DFT results

- a-HfO2 with an OH site density of 6.7 sites/nm², inhibitor layer of hexafluoroacetylacetone (enol) (bound by Hhfac + OH* → C5HO2F6* + H2O), A = 1.19 nm² per cell: HSE06-D3(BJ)//r²SCAN+rVV10 (remark: r2SCAN+rVV10 missed its lab check on layers' densities and losses; one patch of a glass that a learned potential made) saturation coverage (until sites run out or further molecules gain over 0.8 eV less than the first) 2.5 molecules per nm²
- a-SiO2 with an OH site density of 4.1 sites/nm², reaction O-H* + Ru(EtCp)2 → O-Ru(EtCp)* + EtCpH (Ru(EtCp)2 = bis(ethylcyclopentadienyl)ruthenium) at a full inhibitor layer of (dimethylamino)dimethyl(3,3,3-trifluoropropyl)silane (bound by SiMe2(C2H4CF3)(NMe2) + H* → SiC5H10F3* + C2H7N; 2.1 per nm²), less one molecule per cell,, A = 1.45 nm² per cell: ωB97M-V//r²SCAN+rVV10 (remark: not checked against measurements; from a constrained structure, not a true saddle; one patch of a glass that a learned potential made; the slab has a lower form) transition-state energy (relative to the separated reactants) 1.59 eV, activation barrier (from the adsorbed state) 2.87 eV